Ga1 Ge2 Sb1 Te5 (P3m1, No. 156), Cd_{Ga} center, 1 of 4 replaced / DFT-LDA (remark: doubtful: it includes the strain energy of another functional's geometry) / energy of substitution -0.01 eV
hcp copper, neutral Cuᵢ center, 36-atom host supercell, chemical potentials taken from the elemental phases / GFN1-xTB (tight binding) / formation enthalpy 1.80 eV
TiNbSi4 (F222), (110) surface, 4.1 Å film / DFT (PBEsol) / mean nearest-neighbor separation 2.485 Å / film thickness measured between the outermost atomic centers 2.273 Å / shortest interatomic distance d_min 2.451 Å
Pd2 Rh1 (C2/m, No. 12), (100) facet, slab thickness = 13.5 Å / DFT (PBE) / E_surf 1.70 J/m^2
chromium(II) fluoride (P2₁/c, No. 14), (010) facet, slab thickness = 11.6 Å / HSE06 hybrid DFT / net spin moment 1.33 μB per atom
Ca2 La1 Sr1 (P4/mmm, No. 123) / r2SCAN meta-GGA / DOS near EF (about ±0.4 eV) 1.443 states/eV per atom / shear modulus (VRH average) 10.65 GPa / E_VRH 26.80 GPa / enthalpy of mixing ΔH_mix from the Pm3̄m end members SrCa and CaLa 32.95 meV atom⁻¹
rhombohedral KNbO3 (R3m) / DFT (PBE) / calculated band gap Eg 2.46 eV
nickel cobalt sulfide (I4₁/amd, No. 141), Pt_{Co} center, 1 of 8 replaced / r2SCAN meta-GGA / DOS near EF (about ±0.4 eV) 0.508 states/eV per atom